DFT results

Within DFT (r2SCAN), tetragonal CoRuSi (P4/nmm, tetragonal) (remark: doubtful) is found to have a shear modulus (Hill average) of 85.94 GPa, a Young's modulus (Hill average) of 228.5 GPa, an elastic constant C11 of 302.8 GPa, an elastic constant C12 of 214.8 GPa, an elastic constant C13 of 171.5 GPa and an elastic constant C33 of 296.8 GPa.